{"compound": "Rb2NaInF6", "space_group": "I4/m, no. 87", "system": "+2.4% biaxial strain in the (110) plane", "method": "r2SCAN meta-GGA", "remark": "doubtful; without LO-TO splitting", "highest-frequency Γ mode without LO–TO splitting [cm^-1]": 503}